Computed values

Crystal	Space group	Case	Functional	V/N [Å³ per atom]
PbSnFe	No. 46	ferromagnetically ordered	PBEsol	20
ordered Ba0.5Sr0.5LaNO	No. 160	R3m configuration, 20% heteroatomic pairs	PBEsol	19
CdCa2O2I2	No. 12	-	PBEsol+D3(BJ)	22
NiBaSe3	No. 194	-	HISS	25